Computed values

Compound & Space group & System & Theory & Remark & Mean electron mass [electron masses] \\
\hline
Na$_3$Cl$_2$Br & P$\bar{6}$m2, no. 187 & - & PBEsol & - & 0.37 \\
ordered Cd$_{0.5}$Zn$_{0.5}$Se & P3m1, no. 156 & on the lattice of CdZnS2 & PBE & - & 0.09 \\
AlIn$_3$Sc$_2$N$_6$ & Amm2, no. 38 & +1.5% uniaxial strain along [010] & PBEsol & - & 0.18 \\
ScLuYLaO$_6$ & R3, no. 146 & - & rSCAN & - & 0.62 \\
cubic WCdSr$_2$O$_6$ & - & at 2 GPa & PBEsol & - & 1.94 \\
ordered W$_{0.5}$Mo$_{0.5}$O$_2$ & P$\bar{6}$m2, no. 187 & - & optB88-vdW & - & 0.67 \\
NbTa$_2$PO$_{10}$ & Pmm2, no. 25 & - & PBEsol & doubtful & 0.83 \\
CdPbSSe & R3m, no. 160 & +3% biaxial strain in the (0001) plane, other dimensions held & r2SCAN+rVV10 & - & 0.26 \\
ordered MoS$_{0.5}$Se$_{1.5}$ & P$\bar{3}$m1, no. 164 & - & PBE+D3(BJ) & - & 0.59 \\
SnHfO$_4$ & P2$_1$/m, no. 11 & on the lattice of HfTiO4 & LDA & - & 0.51 \\
ordered SnS$_{1.8}$Se$_{0.2}$ & - & two-dimensional structure & PBEsol & doubtful & 0.35 \\
Ba2PbZr3O9 & P4/mmm & at 5 GPa & PBEsol & - & 0.56 \\
GeSc2Se2Te2 & I-4m2 & - & r2SCAN & - & 0.49 \\
Ruddlesden–Popper Sr3Ti2O7 & I4/mmm & -2.4% uniaxial strain along [110] & PBE & - & 0.60 \\
MgZn2SeTe2 & P3m1 & - & revPBE+D3 & - & 0.12 \\
Sc$_2$Ge$_2$O$_5$ & P$\bar{3}$m1, no. 164 & - & LDA (VWN) & - & 0.63 \\
Ag$_5$PS$_4$Cl$_2$ & Amm2, no. 38 & +0.8% biaxial strain in the (010) plane & LDA & - & 0.23 \\
cerussite (PbCO3) & Pnma & +2% biaxial strain in the (001) plane, other dimensions held & r2SCAN+rVV10 & - & 0.63 \\
TaBiPb$_2$O$_6$ & R$\bar{3}$, no. 148 & +2% uniaxial strain along [11-20] & PBE & - & 0.66 \\
lead indium niobate & Amm2, no. 38 & +1% biaxial strain in the (100) plane & mBJ & - & 0.98 \\
AlGa$_5$N$_6$ & Cm, no. 8 & -2.4% uniaxial strain along [010] & PBE & - & 0.19 \\
LuGaAl2O6 & R3 & - & PBE+D3 & - & 0.36 \\
In2Ga3PAs4 & R3m & at 6 GPa & PBEsol & - & 0.04 \\
MoWSe$_2$Te$_2$ & P$\bar{6}$m2, no. 187 & +2.4% biaxial strain in the (0001) plane & LDA & doubtful: the gap is so narrow that the bands may be inverted & 0.61 \\